HfZr<sub>3</sub>CN<sub>3</sub> (space group P4mm)
functional: rev-vdW-DF2
density of states within about 0.4 eV of the Fermi level: 0.292 states/eV per atom

La4AgGa (space group P4/mcc), neutral Ga-on-La antisite, 24-atom cell
functional: GGA-PBEsol
density of states within about 0.4 eV of the Fermi level: 1.194 states/eV per atom

Sr<sub>5</sub>Al<sub>6</sub> (space group P-6m2), La<sub>Sr</sub> (14-fold site), sublattice concentration 1/20
functional: GGA-PBEsol
density of states within about 0.4 eV of the Fermi level: 0.592 states/eV per atom

CaCuZnAl (space group R3m), Ca<sub>Al</sub><sup>×</sup>, simulation box of 32 atoms
functional: DFT-LDA
density of states within about 0.4 eV of the Fermi level: 0.438 states/eV per atom

Nb<sub>2</sub>Mn<sub>3</sub>Ge (space group R-3m), V<sub>Ge</sub><sup>×</sup>, simulation box of 24 atoms
functional: HSE
density of states within about 0.4 eV of the Fermi level: 0.676 states/eV per atom
spin polarisation near the Fermi level: 12.39 %
largest spin moment on one atom: 3.814 μB

Si<sub>11</sub>C<sub>3</sub> (space group Cm), As<sub>Si</sub> (site 7 of 11), sublattice concentration 1/33
functional: r²SCAN
density of states within about 0.4 eV of the Fermi level: 0.138 states/eV per atom

Ti<sub>4</sub>BN<sub>2</sub> (space group Cmcm), V<sub>Ti</sub><sup>×</sup> (next to 3 N), simulation box of 42 atoms
functional: WC
density of states within about 0.4 eV of the Fermi level: 0.514 states/eV per atom

Y<sub>7</sub>Ga<sub>3</sub>N<sub>2</sub> (space group P2/m), Sn<sub>Ga</sub> (16-fold site), sublattice concentration 1/6
functional: SG4
density of states within about 0.4 eV of the Fermi level: 0.437 states/eV per atom

Hf<sub>2</sub>RuSi<sub>2</sub> (space group C2/m), V<sub>Ru</sub><sup>×</sup>, simulation box of 30 atoms
functional: r²SCAN+SOC
density of states within about 0.4 eV of the Fermi level: 0.456 states/eV per atom

La<sub>2</sub>IrAgZn (space group P-1)
functional: rev-vdW-DF2
density of states within about 0.4 eV of the Fermi level: 0.672 states/eV per atom

Zr<sub>2</sub>Ti<sub>2</sub>CrN<sub>5</sub> (space group R3m), Zr<sub>Cr</sub><sup>×</sup>, simulation box of 40 atoms
functional: r²SCAN+rVV10
density of states within about 0.4 eV of the Fermi level: 0.319 states/eV per atom
spin polarisation near the Fermi level: -4.62 %
largest spin moment on one atom: 2.392 μB

Ta<sub>2</sub>N (space group P-31m)
functional: TM
density of states within about 0.4 eV of the Fermi level: 0.372 states/eV per atom

Mg6VFeO8 (space group P4/mmm), neutral V-on-Mg antisite (site 1 of 3), 32-atom cell
functional: PBEsol+SOC
density of states within about 0.4 eV of the Fermi level: 0.361 states/eV per atom
net spin moment of the cell: 15.37 μB
largest spin moment on one atom: 3.298 μB
largest orbital moment on one atom, in size: 0.088 μB

Cr2B (space group I4/mcm)
functional: GGA-PBEsol
density of states within about 0.4 eV of the Fermi level: 0.821 states/eV per atom

Hf6O (space group R-3), neutral Hf vacancy, 28-atom cell
functional: HSE12s
density of states within about 0.4 eV of the Fermi level: 0.485 states/eV per atom

Fe<sub>3</sub>Sn (space group P6<sub>3</sub>/mmc), Ga<sub>Fe</sub>, sublattice concentration 1/18
functional: r²SCAN
density of states within about 0.4 eV of the Fermi level: 0.520 states/eV per atom
spin polarisation near the Fermi level: -36.11 %
net spin moment of the cell: 43.07 μB
largest spin moment on one atom: 2.657 μB

HfMoSn<sub>2</sub>Se<sub>8</sub> (space group C2/m)
functional: r²SCAN+rVV10
remark: not the ground state
density of states within about 0.4 eV of the Fermi level: 0.372 states/eV per atom
spin polarisation near the Fermi level: 41.16 %
largest spin moment on one atom: 1.617 μB

Y<sub>3</sub>AuZn<sub>2</sub> (space group P-3m1)
functional: GGA-PBEsol
density of states within about 0.4 eV of the Fermi level: 0.823 states/eV per atom

MgYSc<sub>2</sub>Cu<sub>4</sub> (space group R-3m), Zn<sub>Cu</sub> (11-fold site), sublattice concentration 1/16
functional: r²SCAN
density of states within about 0.4 eV of the Fermi level: 0.608 states/eV per atom

Ca<sub>2</sub>MgCu<sub>3</sub>As<sub>4</sub> (space group P-4m2), Au<sub>Cu</sub> (4-fold site), sublattice concentration 1/12
functional: mBEEF
density of states within about 0.4 eV of the Fermi level: 0.133 states/eV per atom

Ta<sub>3</sub>WO<sub>6</sub> (space group R3), Hf<sub>Ta</sub> (site 3 of 3), sublattice concentration 1/12
functional: HSE
remark: doubtful: the cells may differ in a second way, such as a distortion that only some of them made, so their differences needn't come from the stated change
density of states within about 0.4 eV of the Fermi level: 0.174 states/eV per atom

ScHf<sub>4</sub>N<sub>4</sub> (space group I4/m)
functional: HSEsol
density of states within about 0.4 eV of the Fermi level: 0.282 states/eV per atom

NbVMnSe<sub>4</sub> (space group P1), As<sub>Se</sub> (next to 1 Mn, 1 Nb and 2 V), sublattice concentration 1/16
functional: r²SCAN
remark: doubtful: the cells may differ in a second way, such as a distortion that only some of them made, so their differences needn't come from the stated change
density of states within about 0.4 eV of the Fermi level: 0.247 states/eV per atom

V6MnIn (space group Pm-3), neutral In vacancy, 32-atom cell
functional: GGA-PBEsol
density of states within about 0.4 eV of the Fermi level: 1.179 states/eV per atom

CaRh<sub>4</sub>P<sub>3</sub> (space group P4/mmm)
functional: HSE
density of states within about 0.4 eV of the Fermi level: 0.260 states/eV per atom

CaPtN (space group P4<sub>2</sub>/mmc), V<sub>Ca</sub><sup>×</sup>, simulation box of 24 atoms
functional: rSCAN
remark: doubtful
density of states within about 0.4 eV of the Fermi level: 0.308 states/eV per atom

Pt<sub>5</sub>NiAs (space group Pmmm), P<sub>As</sub>, sublattice concentration 1/4
functional: HISS
density of states within about 0.4 eV of the Fermi level: 0.302 states/eV per atom
net spin moment of the cell: 0.000 μB
largest spin moment on one atom: 1.706 μB

Sc<sub>4</sub>SnSbTe<sub>2</sub> (space group P2/m), Br<sub>Te</sub> (site 1 of 2), doped with 12.5% bromine
functional: HSE
density of states within about 0.4 eV of the Fermi level: 0.319 states/eV per atom

Y<sub>2</sub>Ru<sub>3</sub>CoSi<sub>4</sub> (space group P-4m2)
functional: HSE03
density of states within about 0.4 eV of the Fermi level: 0.364 states/eV per atom

Y2Pt8P (space group Cm), neutral N interstitial, 33-atom cell
functional: HSE
density of states within about 0.4 eV of the Fermi level: 0.340 states/eV per atom

WTi<sub>2</sub>SnS<sub>8</sub> (space group C2/m), W<sub>i</sub><sup>×</sup>, simulation box of 36 atoms
functional: HSE
density of states within about 0.4 eV of the Fermi level: 0.216 states/eV per atom

PtPd<sub>6</sub>Cu (space group Fm-3m)
functional: r²SCAN
density of states within about 0.4 eV of the Fermi level: 1.308 states/eV per atom